Computed values

r²SCAN run on Zr4Cu2In5 in P2/m finished: mean imaginary part of the interband dielectric function from 800 to 2500 nm = 29
r²SCAN run on LaRuPdSi2 in I-4m2 finished: abs(CQ) for Ru = 58.0 MHz, highest Ru NQR frequency = 17.4 MHz, electric field gradient (EFG) Vzz at silicon nuclei = -2.29 ×10²¹ V/m², EFG asymmetry parameter η at the Si site = 0.77
r2SCAN+rVV10 run on V2Te9 in C2/c finished: hole effective mass along [101] = 3.6 mₑ, hole effective mass at 15° from [10−1] = 6.0 mₑ, hole mass along the b-axis = 21 mₑ
r2SCAN+U run on Tutton salt Rb2Mn(SO4)2·6H2O finished: saturation magnetization = 0.17 T